PBEsol gives LiNbIrIn [F-43m, cubic] an average volume per atom of 15.5 Å3/atom. PBEsol predicts that BaRh3Al2 [P6/mmm, hexagonal] has an average volume per atom of 17.9 Å3/atom.